Task: estimate the rSCAN result for Mg₂HfBiO₆ (magnesium hafnium bismuth oxide) [R3, No. 146] (-1.2% biaxial strain in the (0001) plane).
Answer: density of states within about 0.2 eV of the Fermi level 0.483 states/eV per atom

Task: estimate the r²SCAN result for intermetallic Ru₃Ir₄ [I4/mmm, No. 139] (on the lattice of Ni3Ir4).
Answer: density of states within about 0.2 eV of the Fermi level 0.847 states/eV per atom

Task: estimate the r2SCAN+SOC result for Bi₂O₂Te [I4/mmm, No. 139].
Answer: density of states within about 0.2 eV of the Fermi level 0.047 states/eV per atom

Task: estimate the vdW-DF3-opt2 result for A15 Nb₃Pt [Pm3̄n, No. 223] (-2% biaxial strain in the (110) plane).
Answer: density of states within about 0.2 eV of the Fermi level 1.248 states/eV per atom

Task: estimate the LDA result for perovskite LaNiO₃ [R3̄c, No. 167].
Answer: density of states within about 0.2 eV of the Fermi level 0.387 states/eV per atom

Task: estimate the SOGGA11 result for Ga₅N₄P [R3m, No. 160].
Answer: density of states within about 0.2 eV of the Fermi level 0.060 states/eV per atom

Task: estimate the HSE06 result for Zr3Hf3GeSi2 [P-62m].
Answer: density of states within about 0.2 eV of the Fermi level 0.354 states/eV per atom

Q: What does LDA give for Ni2S3 [R-3m] (at 4.5 GPa)?
A: The density of states within about 0.2 eV of the Fermi level is 0.385 states/eV per atom.

Task: estimate the r2SCAN-L result for ordered Ta₀.₅Nb₀.₅W₃ [P4/mmm, No. 123] (+2% biaxial strain in the (001) plane) (remark: doubtful: the k-mesh, or the interpolation on it, may be too coarse).
Answer: density of states within about 0.2 eV of the Fermi level 0.381 states/eV per atom

Task: estimate the rSCAN result for TiWCSi [R3m] (-1.2% biaxial strain in the (0001) plane).
Answer: density of states within about 0.2 eV of the Fermi level 0.742 states/eV per atom and mean Fermi velocity 3.952 10⁵ m/s

Task: estimate the HSE06 result for D022 NbPd₃ [I4/mmm, No. 139].
Answer: density of states within about 0.2 eV of the Fermi level 0.332 states/eV per atom and mean Fermi velocity 6.081 10⁵ m/s

Q: What does PBEsol give for FeCuSbAsSe₆ [R3, No. 146]?
A: The density of states within about 0.2 eV of the Fermi level is 0.556 states/eV per atom, the spin polarisation near the Fermi level is -15.72 % and the largest spin moment on one atom is 0.957 μB.

Q: What does SCAN+rVV10 give for Hf₂ZrSe₄Te₂ [P3̄m1, No. 164] (+1% biaxial strain in the (0001) plane)?
A: The density of states within about 0.2 eV of the Fermi level is 0.116 states/eV per atom, the energy relative to the unstrained cell is 1.523 meV/atom and the mean in-plane stress, positive in tension is 0.979 GPa.

Task: estimate the PBEsol result for WMn₂AlB₄ (tungsten manganese aluminum boride) [Pmmm, No. 47].
Answer: density of states within about 0.2 eV of the Fermi level 0.447 states/eV per atom, spin polarisation near the Fermi level 20.04 %, shear modulus (Hill average) 160.5 GPa, Young's modulus (Hill average) 394.6 GPa, largest spin moment on one atom 1.136 μB and Poisson's ratio (Hill average) 0.230

Task: estimate the AM05 result for intermetallic RhCu₂ [Cmcm, No. 63] (on the lattice of NiCu2).
Answer: density of states within about 0.2 eV of the Fermi level 0.966 states/eV per atom

Task: estimate the PBEsol result for CoPtAs (cobalt platinum arsenide) [F4̄3m, No. 216] (on the lattice of CoNiAs).
Answer: density of states within about 0.2 eV of the Fermi level 0.659 states/eV per atom, mean Fermi velocity 3.271 10⁵ m/s and largest spin moment on one atom 0.000 μB

Q: What does HISS+SOC give for HfPo [Fm3̄m, No. 225]?
A: The density of states within about 0.2 eV of the Fermi level is 0.752 states/eV per atom.

Task: estimate the HSEsol result for D022 VAl₃ [I4/mmm, No. 139] (+1.2% shear strain between [100] and [001]).
Answer: density of states within about 0.2 eV of the Fermi level 0.117 states/eV per atom

Task: estimate the LAK result for InPbSb (indium lead antimonide) [R3m, No. 160].
Answer: density of states within about 0.2 eV of the Fermi level 0.351 states/eV per atom

Task: estimate the LDA (VWN) result for Zr2CoPtSi2 [C2/m].
Answer: density of states within about 0.2 eV of the Fermi level 0.503 states/eV per atom

Task: estimate the TASK result for intermetallic Mn₄PdNi [Amm2, No. 38].
Answer: density of states within about 0.2 eV of the Fermi level 1.059 states/eV per atom

Task: estimate the SOGGA result for intermetallic LaNiAl [C2/m, No. 12].
Answer: density of states within about 0.2 eV of the Fermi level 0.519 states/eV per atom

Task: estimate the rVV10 result for intermetallic Ni₃In [Pm3̄m, No. 221] (+1.8% shear strain between [110] and [001]).
Answer: density of states within about 0.2 eV of the Fermi level 1.014 states/eV per atom, mean Fermi velocity 2.298 10⁵ m/s, spin polarisation near the Fermi level -52.50 %, largest spin moment on one atom 0.262 μB, energy relative to the unstrained cell 1.220 meV/atom and shear stress 1.636 GPa

Q: What does r²SCAN give for CrTa₂Se₄ (chromium tantalum selenide) [C2/m, No. 12] (on the lattice of HfTa2Se4)?
A: The density of states within about 0.2 eV of the Fermi level is 0.448 states/eV per atom, the spin polarisation near the Fermi level is 45.06 % and the largest spin moment on one atom is 3.675 μB.